Sr2Ni2Ru2Si3Ge [C2] | PET-OMat-S (machine-learned potential) | isotropic shear modulus μ (Hill approximation) 56.61 GPa | Hill Young's modulus EH 136.6 GPa | highest zone-center phonon frequency of the computed cell 403.6 cm-1 | mixing enthalpy with respect to I-4m2 SrNiRuGe2 and I-4m2 SrNiRuSi2 -0.040 meV/atom | VRH Poisson's ratio 0.207 | longitudinal wave speed cL in a polycrystal 5.030 km/s
CdLiPTe4 [I-4, #82] | PET-OMat-S (machine-learned potential) | isotropic shear modulus μ (Hill approximation) 5.13 GPa | Hill Young's modulus EH 13.82 GPa | elastic stiffness constant C11 25.54 GPa | elastic stiffness constant C12 9.45 GPa | elastic stiffness constant C13 11.93 GPa | elastic stiffness constant C33 18.93 GPa
TiSi3C4 [P3m1] | PET-OMAD-S (machine-learned potential) | isotropic shear modulus μ (Hill approximation) 105.1 GPa | Hill Young's modulus EH 267.1 GPa | elastic stiffness constant C11 391.9 GPa | elastic stiffness constant C12 108.9 GPa | elastic stiffness constant C13 80.58 GPa | elastic stiffness constant C33 427.0 GPa
Hf4GaPb [I422] | MACE-MPA-0 (machine-learned potential) | isotropic shear modulus μ (Hill approximation) 46.26 GPa | Hill Young's modulus EH 121.8 GPa | elastic stiffness constant C11 163.9 GPa | elastic stiffness constant C12 110.8 GPa | elastic stiffness constant C13 69.49 GPa | elastic stiffness constant C33 171.8 GPa